{"formula": "Sc3HfSn2C2", "sg": "P3m1", "case": "(11-20) surface, 5.0 Å film", "xc": "optB88-vdW", "density of states within about 0.2 eV of the Fermi level [states/eV per atom]": 0.634}
{"formula": "RuCo4Al5", "sg": "P4/mmm", "case": "(110) surface, 8.1 Å film", "xc": "PBEsol", "density of states within about 0.2 eV of the Fermi level [states/eV per atom]": 0.863}
{"formula": "monoclinic Zr3InC", "sg": "C2/m, no. 12", "xc": "LDA", "density of states within about 0.2 eV of the Fermi level [states/eV per atom]": 0.476}
{"formula": "monoclinic Ni3Cu4", "sg": "C2/m, no. 12", "xc": "PBEsol", "density of states within about 0.2 eV of the Fermi level [states/eV per atom]": 0.935, "spin polarisation near the Fermi level [%]": -18.10, "largest spin moment on one atom [μB]": 0.148}
{"formula": "trigonal FeCo3Pd2", "sg": "P3m1, no. 156", "xc": "HSE06", "density of states within about 0.2 eV of the Fermi level [states/eV per atom]": 0.411, "spin polarisation near the Fermi level [%]": -45.03, "largest spin moment on one atom [μB]": 3.347}
{"formula": "hcp gold", "sg": "P63/mmc, no. 194", "case": "(11-20) surface plane, 5.7 Å thin film", "xc": "HSE06", "remark": "doubtful", "density of states within about 0.2 eV of the Fermi level [states/eV per atom]": 0.380}
{"formula": "hexagonal AuIn", "sg": "P63/mmc, no. 194", "xc": "OFR2", "density of states within about 0.2 eV of the Fermi level [states/eV per atom]": 0.424, "mean Fermi velocity [10⁵ m/s]": 10.24}
{"formula": "monoclinic Rh5Cu", "sg": "C2/m, no. 12", "case": "(010) surface plane, 3.8 Å thin film", "xc": "HSE06", "density of states within about 0.2 eV of the Fermi level [states/eV per atom]": 1.042}
{"formula": "Sc3BiTe2", "sg": "I4/mmm", "case": "(110) surface, 8.8 Å film", "xc": "r2SCAN", "density of states within about 0.2 eV of the Fermi level [states/eV per atom]": 0.516}
{"formula": "Rh3Ga", "case": "(111) slab, ~13 Å thick, outermost Ga replaced by Al", "xc": "HSE06", "density of states within about 0.2 eV of the Fermi level [states/eV per atom]": 0.624}
{"formula": "TaCo", "sg": "Cmcm", "case": "(110) surface, 12.7 Å film", "xc": "r2SCAN+SOC", "density of states within about 0.2 eV of the Fermi level [states/eV per atom]": 0.988}
{"formula": "CrRh2", "sg": "I4/mmm", "xc": "vdW-DF-C09", "density of states within about 0.2 eV of the Fermi level [states/eV per atom]": 0.976, "mean Fermi velocity [10⁵ m/s]": 4.473}
{"formula": "trigonal ZrNbAlC", "sg": "P-3m1, no. 164", "xc": "r2SCAN", "density of states within about 0.2 eV of the Fermi level [states/eV per atom]": 0.328}
{"formula": "Ag8In", "sg": "I4/mmm", "case": "(100) surface, 17.3 Å film", "xc": "PBEsol", "remark": "doubtful", "density of states within about 0.2 eV of the Fermi level [states/eV per atom]": 0.261}
{"formula": "trigonal Hf2TaC2N", "sg": "P3m1, no. 156", "case": "(11-20) surface plane, 9.6 Å thin film", "xc": "HSE12s", "density of states within about 0.2 eV of the Fermi level [states/eV per atom]": 0.271}
{"formula": "tetragonal Zr4RhGa", "sg": "I422, no. 97", "case": "(100) surface plane, 6.6 Å thin film", "xc": "LDA", "density of states within about 0.2 eV of the Fermi level [states/eV per atom]": 0.996}
{"formula": "monoclinic Ta2CoSi2", "sg": "C2/m, no. 12", "case": "(100) surface plane, 12.6 Å thin film", "xc": "PBEsol", "density of states within about 0.2 eV of the Fermi level [states/eV per atom]": 0.618}
{"formula": "cubic ThAu2In", "sg": "Fm-3m, no. 225", "case": "(110) surface plane, 10.0 Å thin film", "xc": "r2SCAN+SOC", "remark": "doubtful", "density of states within about 0.2 eV of the Fermi level [states/eV per atom]": 0.549}
{"formula": "tetragonal TiAg4", "sg": "I4/m, no. 87", "case": "(100) surface plane, 9.6 Å thin film", "xc": "r2SCAN+SOC", "density of states within about 0.2 eV of the Fermi level [states/eV per atom]": 0.705}
{"formula": "tetragonal TaNbPd", "sg": "P4/nmm, no. 129", "case": "(100) surface plane, 4.9 Å thin film", "xc": "r2SCAN+SOC", "density of states within about 0.2 eV of the Fermi level [states/eV per atom]": 1.032}
{"formula": "monoclinic W2CoNi", "sg": "C2/m, no. 12", "xc": "HISS", "density of states within about 0.2 eV of the Fermi level [states/eV per atom]": 0.601, "mean Fermi velocity [10⁵ m/s]": 4.701}
{"formula": "tetragonal V5CoPt4", "sg": "P4/mmm, no. 123", "xc": "r2SCAN", "density of states within about 0.2 eV of the Fermi level [states/eV per atom]": 0.765}
{"formula": "orthorhombic Ga5Ge", "sg": "Cmmm, no. 65", "xc": "PBEsol", "density of states within about 0.2 eV of the Fermi level [states/eV per atom]": 0.365}
{"formula": "hexagonal ordered RhZn2Ge0.5Si0.5", "sg": "P-6m2, no. 187", "case": "(11-20) surface plane, 8.1 Å thin film", "xc": "r2SCAN", "remark": "doubtful: the cells may differ in a second way, such as a distortion that only some of them made, so their differences needn't come from the stated change", "density of states within about 0.2 eV of the Fermi level [states/eV per atom]": 0.259}
{"formula": "Co2NiSi3", "sg": "P-3m1", "xc": "PBEsol", "density of states within about 0.2 eV of the Fermi level [states/eV per atom]": 0.457}
{"formula": "tetragonal ordered CaSnAs0.5P0.5", "sg": "P4mm, no. 99", "case": "(110) surface plane, 5.9 Å thin film", "xc": "HSE06", "remark": "doubtful", "density of states within about 0.2 eV of the Fermi level [states/eV per atom]": 0.338}
{"formula": "tetragonal Sc4Ru3Si", "sg": "P4/mmm, no. 123", "case": "(110) surface plane, 11.4 Å thin film", "xc": "HSE06", "density of states within about 0.2 eV of the Fermi level [states/eV per atom]": 0.364}
{"formula": "tetragonal Ca5Ag", "sg": "P4/mmm, no. 123", "xc": "HSE06", "density of states within about 0.2 eV of the Fermi level [states/eV per atom]": 0.865}
{"formula": "tetragonal ordered Hf0.25Zr0.75N", "sg": "P4/mmm, no. 123", "case": "(110) surface plane, 6.8 Å thin film", "xc": "r2SCAN", "density of states within about 0.2 eV of the Fermi level [states/eV per atom]": 0.320}
{"formula": "BaMn2PAs", "sg": "I4mm", "xc": "r2SCAN", "density of states within about 0.2 eV of the Fermi level [states/eV per atom]": 0.589, "spin polarisation near the Fermi level [%]": -21.55, "largest spin moment on one atom [μB]": 2.197}
{"formula": "trigonal Hf2Ni4ZnGa", "sg": "P-3m1, no. 164", "case": "(10-10) surface plane, 10.5 Å thin film", "xc": "r2SCAN", "density of states within about 0.2 eV of the Fermi level [states/eV per atom]": 0.549}
{"formula": "cubic Sc2RhZn", "sg": "Fm-3m, no. 225", "case": "(110) surface plane, 6.9 Å thin film", "xc": "optB86b-vdW", "density of states within about 0.2 eV of the Fermi level [states/eV per atom]": 0.848}